Cd2V2O7 (C2/m) by r2SCAN -> crystallographic density D_x 4.71 g/cm3, energy relative to the most stable decomposition products -41 meV/atom, cohesion energy 5.00 eV per atom
CaBiZnO2(PO4) (Pnma, #62) by r2SCAN -> crystallographic density D_x 5.49 g/cm3, cohesion energy 4.94 eV per atom
ScZr5ZnSb (Immm) by r2SCAN -> crystallographic density D_x 6.72 g/cm3, energy relative to the most stable decomposition products 85 meV/atom, cohesion energy 4.89 eV per atom, DOS(E_F) 0.72 per eV per atom
Bi2In3O5F5 (P-1, #2) by r2SCAN -> crystallographic density D_x 7.52 g/cm3, energy relative to the most stable decomposition products 36 meV/atom, cohesion energy 4.16 eV per atom